At the ωB97M-V//ωB97X-D3(BJ) level, gaseous Zr(OMe)4(NCMe) (name: (acetonitrile)tetramethoxozirconium) shows a N 2p contribution to the orbital occupied by the extra electron in the rearranged anion of 37 %, a C 2p contribution to the orbital occupied by the extra electron in the rearranged anion of 27 %, a Zr 4d contribution to the orbital occupied by the extra electron in the rearranged anion of 9 %, a C 2s contribution to the orbital occupied by the extra electron in the rearranged anion of 9 %, an O 2p contribution to the orbital occupied by the extra electron in the rearranged anion of 5 % and a H 1s contribution to the orbital occupied by the extra electron in the rearranged anion of 4 %.